Calculated properties

* AsCaMg$_2$P (space group #164), 2 + 2 superlattice: r²SCAN average electron effective mass 0.43 m_0
* B$_2$Fe$_2$In (space group #65), on the lattice of Fe2AlB2: LDA DOS within ~0.2 eV of E$_F$ 0.736 states/eV per atom, spin polarization near the Fermi level -41.63 %, maximum local spin moment 0.679 μ_B
* TiSnS2Te2 (space group C2): HSE calculated band gap 1.80 eV
* LiIrSe2 (space group No. 164): MACE-MPA-0 (machine-learned potential) enthalpy of formation -0.61 eV per atom
* NaIrS2 (space group P63/mmc): GGA-PBEsol (remark: doubtful) mean electronic dielectric constant ε$_∞$ 10.19, long-wavelength refractive index n$_∞$ averaged over polarisation directions 3.192
* Mg2SiO4 (space group Cmc21), at 5 GPa: r²SCAN lowest zone-centre optic mode frequency (negative when imaginary) 108.2 cm-1, mean electronic dielectric constant ε$_∞$ 3.068, long-wavelength refractive index n$_∞$ averaged over polarisation directions 1.752 [observed: Mg2SiO4 (olivine) at ambient pressure: refractive index = 1.651 (at 589 nm, mean index)]
* BiIn$_2$Ni$_4$SbTi$_4$ (space group #82): r2SCAN+rVV10 enthalpy of formation -0.47 eV per atom
* In$_5$NP$_4$ (space group #160): GGA-PBEsol enthalpy of formation -0.06 eV per atom
* Cd$_4$Mg$_2$S$_5$Se (space group #25): r²SCAN directionally averaged hole effective mass (harmonic mean) 0.500 m_0
* Al$_3$Ir$_2$Mn (space group #123): HSE (remark: doubtful: it relaxed to a cell whose proportions differ from the given one's by over 8%) enthalpy of formation -0.80 eV per atom
* Hg$_4$PbSe$_4$Te (space group #119): HISS calculated E$_g$ (direct) 0.774 eV, directionally averaged hole effective mass (harmonic mean) 0.213 m_0
* Al$_4$AsP$_2$Sb (space group #160): r2SCAN+D3(BJ) enthalpy of formation -0.51 eV per atom